Calculated properties

hybrid DFT (HSE06) run on spurrite Ca₅Si₂O₈(CO₃), (100)-oriented surface, top layer half a layer of Ca, then O, O, C, 2 O, O, Ca, Si, Ca, 2 O, 2 O, Ca, Si, Ca, O, 2 O, C, O, O, 2 Ca and O, from the bulk band edges finished: E_vac − E_VBM = 4.95 eV
DFT (r2SCAN) run on L12 Pt₃Sn, (100)-oriented surface, top layer PtSn, then 2 Pt finished: workfunction = 4.65 eV
PBE0 run on cubic Sc2O3 (Ia-3), Al on Sc's site next to a vacancy of Sc (remark: the host may rearrange around Al_Sc–v_Sc(+2); the host may rearrange around v_Sc(+2); a lower state of v_Sc(+2) may be missing) finished: association energy (Al_{Sc}× + Va_{Sc}•• ⇌ (Al_{Sc}-Va_{Sc})••, energy released on pairing) = 0.61 eV
r²SCAN+rVV10 with HSE06 band edges run on BaMgBiF (P4/nmm), vacant Ba site (Va_{Ba}), at the defect's most favorable μ limit (remark: further charges may be stable) finished: formation energy with the Fermi level at midgap = 2.23 eV